Computed values

Q: What does rev-vdW-DF2 give for a sheet of CuBr2 (space group C2/m) (3 layers)?
A: The work function is 6.13 eV.

Q: What does rVV10+SOC give for a (1 0 0) slab of ruthenium iron silicide (RuFeSi) (space group Cmcm, No. 63) (3.8 Å thin film)?
A: The work function is 5.17 eV.

Task: estimate the GGA-PBEsol result for a (0 0 1) slab of silver arsenide (AgAs₂) (space group P2₁/c, No. 14) (7.7 Å thin film) (remark: doubtful).
Answer: work function 4.92 eV

Q: What does PBEsol+D3(BJ) give for a (100) film of LaAgAsF (about 8 Å thick (on the ordered crystal's own axes), with Br for the outermost F)?
A: The work function is 4.26 eV.

Q: What does HSEsol give for the (101) surface of TiNb2 (space group I4/mmm) (12.4 Å film)?
A: The work function is 3.60 eV.

Task: estimate the GGA-PBEsol result for the (010) surface of Mg4La2IrRh (space group Amm2) (6.2 Å film).
Answer: work function 3.33 eV

Task: estimate the optB86b-vdW result for a (0 0 1) slab of beta-LiSn (17.1 Å thin film).
Answer: work function 4.08 eV

Q: What does DFT-LDA give for the (001) surface of ZrGe3 (space group Cmcm) (7.6 Å film)?
A: The work function is 4.44 eV.

Q: What does HSE06 hybrid DFT give for a (11-20) film of LaIrZn (about 11 Å thick, with Co for the outermost Ir) (remark: doubtful: this k-mesh is coarse for a metal)?
A: The work function is 3.12 eV.

Q: What does GGA-PBEsol give for a (101̄0) slab of La-Sc-Cu compound LaScCu₄ (space group P6/mmm, No. 191) (7.3 Å thin film)?
A: The work function is 3.90 eV.

Task: estimate the HSE06 hybrid DFT result for a (1 0 1) slab of niobium gallium antimonide (Nb₄GaSb₂) (space group I4/mcm, No. 140) (11.2 Å thin film).
Answer: work function 3.96 eV

Task: estimate the optPBE-vdW result for a (0001) slab of Sr-Ca-Zn compound Sr₂Ca₂Zn₃ (space group R3̄m, No. 166) (8.8 Å thin film).
Answer: work function 2.63 eV

Q: What does DFT-LDA give for a nanosheet of NbMoS₃Se (space group Pm, No. 6) (layer count 1) (remark: doubtful)?
A: The work function is 6.05 eV.

Task: estimate the r2SCAN+SOC result for a (112̄0) slab of zirconium tantalum aluminum carbide (Zr₃Ta₂AlC₂) (space group P3m1, No. 156) (4.7 Å thin film).
Answer: work function 3.51 eV

Q: What does vdW-DF give for the (100) surface of WRhPtNi (space group I-4m2) (9.5 Å film)?
A: The work function is 4.83 eV.

Task: estimate the BEEF-vdW result for a (112̄0) slab of Nb₄GeC₂Sb (space group P6̄m2, No. 187) (8.2 Å thin film).
Answer: work function 4.20 eV